AgNO3 (space group R3c) / HSE06+D3 / theoretical band gap Eg: 3.78 eV
trigonal Hf2N3Sr (space group P-3m1), spin-orbit: if heavy / Ziman's formula (on r2SCAN's electron-phonon coupling, with PBEsol's spin-orbit correction) / d ln ρe-ph/dT at room temperature (r2SCAN, SOC-corrected where applicable): 0.437 % per K
rhombohedral Li5Si3 (space group R-3m) / a learned potential, on a structure that the potential relaxed and DFT didn't / V_MLIP (MLIP-relaxed geometry, not DFT-relaxed): 15.98 A^3/atom / MLIP formation energy (MLIP-relaxed structure, no DFT relaxation): -0.158 eV/atom / MLIP energy above competing phases (MLIP-relaxed structure, no DFT relaxation): 89 meV atom⁻¹
triclinic FeMoO3 (space group P-1) / r2SCAN+U / cell volume per atom: 11.3 A^3/atom
tetragonal As2CdHgP2 (001) surface (space group P4_1) / r²SCAN (remark: may be polar) / specific surface energy: 0.60 J/m^2
HfAl2Si (space group I4/mmm) / G0W0@r2SCAN / hot-electron lifetime at 2 eV (G0W0): 11.0 fs / inelastic mean free path (IMFP) of 2 eV electrons from G₀W₀: 6.9 nm / inelastic mean free path (IMFP) of 5 eV electrons from G₀W₀: 1.6 nm / hot-hole lifetime at 2 eV (G0W0): 12.4 fs / inelastic scattering length of holes at 2 eV in the G0W0 approximation: 8.0 nm
rhombohedral Cs2KO8Rb3Ta2 (space group R3) / r²SCAN / theoretical density: 4.60 g/cm^3 / decomposition energy (negative if stable): 30 meV atom⁻¹ / cohesive energy: 5.09 eV/atom
tetragonal CaPbSe4Sr2 (001) surface (space group P4/mmm) / r2SCAN+rVV10 / specific surface energy: 0.48 J/m^2
CaZn3O4 (space group Pmn21), (100) surface / r²SCAN / specific surface energy: 0.77 J/m^2
trigonal La4MgO27W8 (space group P-3c1) / r²SCAN (remark: the magnetic order is undecided) / magnetic moment: 0.03 Bohr magnetons per atom
U2Cr2C3 (space group C2/m) / r²SCAN (remark: the magnetic order is undecided) / magnetic moment: 0.00 Bohr magnetons per atom
hexagonal HgPd (space group P6_3/mmc) / r²SCAN / E_f: -0.13 eV/atom [experimental value: HgPd (P4/mmm): formation enthalpy = -11.3 kcal/mol]